Computed values

CsCl-type ScRh by r2SCAN -> volumetric mass density 7.42 g/cm^3, E_compound − E_competing phases -132 meV/atom, E_coh 5.81 eV per atom, Fermi-level density of states 0.27 per eV per atom
Mg2Cd2TeSe3 [C2, monoclinic] by r2SCAN+rVV10 -> maximum acousto-optical figure of merit n⁶p²/(ρv³) for longitudinal sound waves 3.08 10⁻¹⁵ s³/kg, highest value of the Brillouin figure n⁷p²/(ρv) 18.3 10⁻⁹ m² s/kg, orientation-averaged dn/dp -0.90 10⁻³ per GPa, maximum stress-optic constant C 29.39 per TPa
ZnAl2GeN4 [I-42m] by r2SCAN -> volumetric mass density 4.74 g/cm^3, E_compound − E_competing phases 9 meV/atom, E_coh 4.94 eV per atom
Y2Ge3 [Immm, orthorhombic] by r2SCAN -> volume per atom 21.8 Å^3/atom
CuInSiTe4 [I-4, tetragonal] by r2SCAN+rVV10 -> theoretical band-gap energy 1.05 eV
Ba8Zr3Sb4O24 [I4/mmm, tetragonal] by r2SCAN -> volumetric mass density 6.52 g/cm^3, E_compound − E_competing phases -39 meV/atom, E_coh 5.72 eV per atom
Zr2Ge [I4/mcm, tetragonal] by r2SCAN -> incompressibility 127 GPa
Mg2GaSbO6 [R3] by Boltzmann equation in r2SCAN -> coherence fraction κC/(κP + κC) at 300 K from r2SCAN BTE calculations 2.27 %, lattice thermal conductivity anisotropy ratio κ_max/κ_min at 300 K (BTE, r2SCAN) 1.15, lattice thermal conductivity along the least conductive direction at 300 K (r2SCAN) 11.9 W m⁻¹ K⁻¹, r2SCAN Boltzmann-equation mean phonon linewidth relative to frequency at 300 K 1.22 %, directionally averaged lattice thermal conductivity κL at 300 K from the r2SCAN phonon BTE 12.48 W m⁻¹ K⁻¹
Mg3NiO4 [Pm-3m, cubic] by r2SCAN+U -> incompressibility 175 GPa
LiCd2GaS4 [I-42m] by r2SCAN -> volume per atom 22.7 Å^3/atom
brownmillerite-type Sr2In2O5 by PBEsol -> theoretical lowest direct bandgap 1.00 eV
SrNiIn4 [Cmcm], (100) surface, no spin by PBEsol -> specific surface energy 0.87 J m-2
K2Cd2Si2O7 [P-31m, trigonal] by PBE0 -> volume per atom 13.1 Å^3/atom
θ-Ni2Si [P63/mmc] by r2SCAN -> net magnetic moment μ 0.00 μ_B/atom
KAlTe2 [I4/mcm, tetragonal] by r2SCAN+rVV10 -> formation energy from the elements -0.95 eV per atom
HfZr2N [Immm, orthorhombic], spin-orbit: if heavy by derived from Eliashberg theory (on r2SCAN's linear response, with PBEsol's spin-orbit correction) -> clean-limit depairing current density 0.58 MA/cm²
Sr2CuGaO3S [P4/nmm, tetragonal] by r2SCAN with independent particles and HSE06's gap, where absorption reaches 1 per μm -> optical absorption edge taken at α = 1 μm⁻¹ 2.22 eV
MgS2O7 [P-1, triclinic] by HSE06 -> net magnetic moment μ 0.00 μ_B/atom
AuGaTeSe [Cc], (021) surface by r2SCAN+rVV10 (remark: may be polar) -> specific surface energy 0.47 J m-2
Sr3HgN [Pm-3m, cubic] by r2SCAN -> volume per atom 28.7 Å^3/atom
CaScAlSiO6 [P21/c] by r2SCAN -> formation energy from the elements -3.45 eV per atom
La5Pb3C [P63/mcm, hexagonal] by r2SCAN -> volume per atom 31.2 Å^3/atom
NdPdBi2 [P4/nmm, tetragonal], (001) slab by r2SCAN+rVV10 -> specific surface energy 0.82 J m-2
Sc3PS2 [Immm, orthorhombic], (010) slab by r2SCAN -> work function φ 2.97 eV